Simulation summary

When InAlSc2Y2N6 (P2/m, #10) is calculated with DFT (r2SCAN), the computed bandgap is 1.17 eV.

When Cd2As3I (C2/c, #15) (+4.5% (001) biaxial strain) is calculated with DFT (PBEsol), the computed bandgap is 0.48 eV.

We ran DFT (PBEsol) on KLaHfTiO6 (F-43m) (at 4 GPa) and found that its computed bandgap is 2.41 eV.

When a sheet of Sb2SeTe2 (in-plane strain: +0.5%, biaxial) is calculated with HSE06@PBE, the computed bandgap is 1.11 eV.

We ran WC on Pb3S2Se (C2/m, #12) (under +4.5% shear between [001] and [010]) and found that its computed bandgap is 0.15 eV.

We ran DFT (PBE) on Ta2LuLaO8 (C2, #5) (-2.4% (100) biaxial strain) and found that its computed bandgap is 3.96 eV.

When Ga3Al2PAs4 (R3m) is calculated with hybrid DFT (HSE06), the computed bandgap is 1.73 eV.

We ran HSE06@PBE on InYN2 (R-3m, #166) (pressure: 1.5 GPa) and found that its computed bandgap is 2.85 eV.